| Formula | Case | Theory | Remark | Imaginary vibrational frequency of N in the fixed host (lowest of three modes) [cm⁻¹] | Vibrational frequency of N in the fixed host (middle of three modes) [cm⁻¹] | Vibrational frequency of N in the fixed host (highest of three modes) [cm⁻¹] |
|---|---|---|---|---|---|---|
| excess nitrogen atom in a-TiN | in one cell, at the highest saddle of the easiest endless path, with nearby atoms N 1.72, Ti 1.92, Ti 2.04, Ti 2.14 Å away | r2SCAN meta-GGA | a learned potential made the glass | 344 | 298 | 579 |